PBEsol predicts that BaAlSi [P-6m2, #187] has a bulk resistivity × MFP, basal plane of 16.21 10⁻¹⁶ Ω m² and a bulk resistivity × MFP, c direction of 40.46 10⁻¹⁶ Ω m².

PBE gives RuIr [P-3m1] a bulk resistivity × MFP, basal plane of 4.874 10⁻¹⁶ Ω m² and a bulk resistivity × MFP, c direction of 5.713 10⁻¹⁶ Ω m².